Computed values

the third intermediate of the wet etch of WO3 by aqueous H3PO4, for cleavage of the W-O bond of the cluster WO2(OH)-OWO2OH (4 further explicit waters, etchant at 1 mol/L, a path on which the metal first binds the new group; at this point: with the bond whole and a new group other than water on the metal) was studied in B3LYP-D4/C-PCM, where its W-O distance (bond to the leaving group) equals 2.255 Å.